According to HSE06 on r2SCAN geometries, an O atom (bonded to 1 Ga and 2 Zn; 2.96 Å from the defect) at an O vacancy holding one H (charge +1; as H on metal; the missing O was bonded to 1 Ga and 3 Zn; nearest metals Zn at 1.7 Å, Zn at 1.9 Å, Zn at 2.2 Å, Ga at 2.9 Å and Zn at 2.9 Å) in a-InGaZnO (In:Ga:Zn = 1:3:6) (remark: such values missed their lab check; a learned potential made the glass) has a nuclear quadrupole coupling constant C_Q of ¹⁷O of 5.73 MHz.

According to r2SCAN+rVV10, wurtzite AlN containing 33.3 at.% indium relative to total cations (cell and ions relaxed to zero stress, single Al32In16N48 SQS cell) (remark: this method missed its lab check) has an ordinary component of the high-frequency dielectric tensor, E ⊥ c of 5.01 and an εzz^∞ (z ∥ c) of 5.23.

According to r2SCAN meta-GGA, an O atom (bonded to 2 In and 1 Ga; 3.22 Å from the defect) at an O vacancy (charge +2; the missing O was bonded to 2 In and 1 Ga; nearest metals In at 2.3 Å, Ga at 2.9 Å, In at 3.0 Å, Ga at 3.7 Å and Ga at 3.8 Å) in amorphous-phase InGaZnO4 (remark: such values missed their lab check; a learned potential made the glass) has a nuclear quadrupole coupling constant C_Q of ¹⁷O of 5.62 MHz and an EFG tensor asymmetry of 0.58.

At the harmonic transition-state theory on rev-vdW-DF2 level, CHCOH* dissociation to CCOH* + H* at the (10-15) surface of ruthenium (remark: this method missed its lab check on barriers) shows a lg(k_fwd/s⁻¹) at 200 °C of 12.0, a lg(k_fwd/s⁻¹) at 300 °C of 12.2, a lg(k_fwd/s⁻¹) at 400 °C of 12.4, a log10 kb (s⁻¹ per site, unit coverages) at 300 °C of 7.1 and a log10 of the reaction probability per gas-surface collision at 300 °C of 0.0.